According to ωB97M-V//ωB97X-D3(BJ), the gas-phase dissociative electron attachment e⁻ + Ga(allyl)Me2 → Ga(allyl)Me + CH3⁻ (remark: not checked against measurements) has a thermochemical threshold at 0 K of 3.14 eV.

At the ωB97M-V//ωB97X-D3(BJ) level, the gas-phase dissociative electron attachment e⁻ + (SiMe2OMe)2O → CH3OSi(CH3)2OSi(CH3)2OCH2 + H⁻ (parent molecule: 1,3-dimethoxytetramethyldisiloxane) (remark: not checked against measurements) shows a thermochemical threshold at 0 K of 3.29 eV.

According to PBE0-D3(BJ)//ωB97X-D3(BJ), dissociative electron attachment to gas-phase InH$_{3}$(CO) yielding InH$_{2}$(CO)⁻ + H (remark: not checked against measurements) has a thermochemical threshold at 0 K of 1.48 eV.

At the ωB97M-V//ωB97X-D3(BJ) level, dissociative electron attachment to gas-phase MoO$_{2}$Cl$_{2}$(OH$_{2}$) yielding Cl⁻ and MoO$_{2}$Cl(OH$_{2}$) (remark: not checked against measurements) shows a thermochemical threshold at 0 K of -0.17 eV.

At the CCSD(T)//ωB97X-D3(BJ) level, the gas-phase dissociative ionization e⁻ + AsH2(OSiMe3) → AsH(OSiMe3)⁺ + H + 2 e⁻ (remark: not checked against measurements) shows a thermochemical threshold at 0 K of 10.56 eV.

According to CCSD(T)//ωB97X-D3(BJ), dissociative electron attachment to gas-phase TiCl(OH)$_{2}$ yielding Cl⁻ and Ti(OH)$_{2}$ (remark: not checked against measurements) has a thermochemical threshold at 0 K of 1.41 eV.

According to PBE0-D3(BJ)//ωB97X-D3(BJ), the gas-phase electron-impact dissociative ionization e + MoOI$_{2}$ → MoI$_{2}$⁺ + O + 2e (remark: not checked against measurements) has a thermochemical threshold at 0 K of 14.48 eV.

At the CCSD(T)//ωB97X-D3(BJ) level, O⁺ fragment ion production via e⁻ + ReO$_{3}$F → ReO$_{2}$F + O⁺ + 2e⁻ in the gas phase (remark: not checked against measurements; some of this molecule's thresholds have a large triples correction) shows a thermochemical threshold at 0 K of 19.36 eV.

According to r2SCAN-D4//ωB97X-D3(BJ), the gas-phase dissociative electron attachment e⁻ + GeMe → Ge + CH3⁻ (remark: not checked against measurements; an atom's spin-orbit lowering may be too small) has a thermochemical threshold at 0 K of 2.63 eV.

At the CCSD(T)//ωB97X-D3(BJ) level, the gas-phase electron-impact dissociative ionization e + WOCl$_{4}$ → WOCl$_{3}$⁺ + Cl + 2e (remark: not checked against measurements; some of this molecule's thresholds have a large triples correction) shows a thermochemical threshold at 0 K of 10.87 eV.

According to B2GP-PLYP-D3(BJ)//ωB97X-D3(BJ), the gas-phase dissociative ionization e⁻ + GaCl(AsH3) → Ga(AsH3) + Cl⁺ + 2 e⁻ (remark: not checked against measurements) has a thermochemical threshold at 0 K of 17.58 eV.

According to CCSD(T)//ωB97X-D3(BJ), Cl⁺ fragment ion production via e⁻ + TaO$_{2}$Cl → TaO$_{2}$ + Cl⁺ + 2e⁻ in the gas phase (remark: not checked against measurements) has a thermochemical threshold at 0 K of 17.44 eV.